We ran r2SCAN+U on FeHPO4 (space group Pnma) and found that its net magnetic moment μ is 0.00 μB/atom.

We ran r2SCAN on Ca2PdScO6 (space group P21/c) and found that its net magnetic moment μ is 0.10 μB/atom.

We ran r2SCAN on Ti2VIr (space group P4/mmm) and found that its net magnetic moment μ is 0.00 μB/atom.

We ran r2SCAN on Tl2Ba4Cu2HgO10 (space group I4/mmm) and found that its net magnetic moment μ is 0.00 μB/atom.

When CaAc2NpO6 (space group P21/c) is calculated with r2SCAN+U, the net magnetic moment μ is 0.30 μB/atom.

When Li3Fe2Cl8 (space group C2/m) is calculated with r2SCAN+U, the net magnetic moment μ is 0.69 μB/atom.

When Mn5Co6Al (space group Cmmm) is calculated with r2SCAN, the net magnetic moment μ is 1.67 μB/atom.

When V2CoIr2CuAl2 (space group P-4m2) is calculated with r2SCAN, the net magnetic moment μ is 0.29 μB/atom.

We ran r2SCAN on Hf5Fe4Ru (space group P4/mmm) and found that its net magnetic moment μ is 0.00 μB/atom.

When MgMn2O4 (space group I41/amd) is calculated with r2SCAN+U, the net magnetic moment μ is 0.00 μB/atom. When MgMn2O4 (phase not stated) is measured, the saturation moment per atom is 0.029 μB (4.2 K, approximate).

When SrCo2Ga2B (space group P4/mmm) is calculated with r2SCAN, the net magnetic moment μ is 0.00 μB/atom.

We ran r2SCAN on Ce2Ir7 (space group R-3m) and found that its net magnetic moment μ is 0.03 μB/atom.